compound	case	theory	remark	lowest-energy charge state throughout the 4H-SiC gap [e]
an O vacancy near the interface of nitrided SiO2 on 4H-SiC(11-20)	2.6 Å into the amorphous SiO2 from interface 1, at a site bonded to 2 Si	r²SCAN	one site in one model; shallow levels aren't counted	0.00